compound, symmetry, expt., method, result
Rb3Ac2PuO6, C2/m, -, r2SCAN, theoretical VBM–CBM gap 0.8 eV
Ga3IrPd2Zn3, P-62m, -, r2SCAN, avg. Bader vol. (Ir) 20.2 Å3; avg. Bader vol. (Pd) 18.2 Å3; avg. Bader vol. (Zn) 12.5 Å3; avg. Bader vol. (Ga) 13.0 Å3
Cr4Fe, C2/m, -, r2SCAN, resistivity–mean free path product along the worst axis 343 ×10⁻¹⁶ Ω m²
Y2In5Sn, Pbam, -, r2SCAN, resistivity–mean free path product along the worst axis 16.9 ×10⁻¹⁶ Ω m²
O6TlY3, R-3, -, r2SCAN, avg. Bader vol. (Tl) 15.9 Å3; avg. Bader vol. (Y) 13.1 Å3; avg. Bader vol. (O) 15.8 Å3
RhSi2Ti2, C2/m, -, r2SCAN, avg. Bader vol. (Ti) 10.8 Å3; avg. Bader vol. (Rh) 19.1 Å3; avg. Bader vol. (Si) 16.6 Å3
Sc3AuC, I4/mcm, -, r2SCAN, shortest Sc–C bond length 2.26 angstrom; shortest Sc–Au bond length 2.86 angstrom
C22H22CuN8O4, P-1, -, HSE06, theoretical VBM–CBM gap 3.6 eV
monocalcium aluminate (CaAl2O4), P2_1/m, CaAl2O4 (P21/c): density = 2.98 g/cm³ (printed as relative density), r2SCAN, modulus of rigidity (G) 100 GPa; modulus of elasticity 251 GPa; Poisson's ratio ν 0.25; crystal density 3.63 g cm⁻³; bulk modulus of elasticity 168 GPa; elastic anisotropy index Aᵁ 0.85
BaSrMgCl6, P-31c, -, HSE06, theoretical VBM–CBM gap 6.7 eV
AgBr2Cl2Rb2, Pmm2, -, r²SCAN+rVV10, ΔEf -1.4 eV atom⁻¹
Ba2Mg2OSb2, P6_3/mmc, -, r²SCAN+rVV10, conduction-band density-of-states effective mass 0.88 mₑ; effective density of states in the conduction band at 300 K 2.1e+19 cm⁻³; ΔE to next CB 0.13 eV; hole effective mass 0.56 mₑ; hole DOS effective mass 0.93 mₑ; 300 K effective density of valence-band states NV 2.3e+19 cm⁻³